[band alignment (HSE06, as a correction to r2SCAN)] Y3TaO7 in C2221, (011) surface: HSE06 CBO vs. GaAs = 1.86 eV, HSE06 hole injection barrier from GaAs = 2.01 eV, limiting band-offset barrier for carriers from GaAs at the most stable face (HSE06) = 1.86 eV
[band alignment (HSE06, as a correction to r2SCAN+U)] rhombohedral NiO2 in R-3m, (0001) surface plane, against: GaAs: HSE06 CBO vs. GaAs = -2.92 eV, HSE06 hole injection barrier from GaAs = 4.28 eV, limiting band-offset barrier for carriers from GaAs at the most stable face (HSE06) = -2.92 eV
[band alignment (HSE06, as a correction to r2SCAN+U)] rhombohedral SrNi2(AsO4)2 in R-3, (0001) surface plane: HSE06 CBO vs. GaAs = 2.21 eV, HSE06 hole injection barrier from GaAs = 1.25 eV, limiting band-offset barrier for carriers from GaAs at the most stable face (HSE06) = 1.25 eV
[band alignment (HSE06, as a correction to r2SCAN)] tetragonal Hf3GeO8 in I-42m, (001) surface plane: HSE06 CBO vs. GaAs = 1.48 eV, HSE06 hole injection barrier from GaAs = 3.53 eV, limiting band-offset barrier for carriers from GaAs at the most stable face (HSE06) = 1.48 eV